Computed values

| Compound | Symmetry | Case | Theory | Remark | Surface energy [J/m²] |
|---|---|---|---|---|---|
| Cd2SnO4 | Pbam | (010) surface, 5.0 Å film | PBE+D3(BJ) | doubtful: it includes the strain energy of another functional's geometry | 1.15 |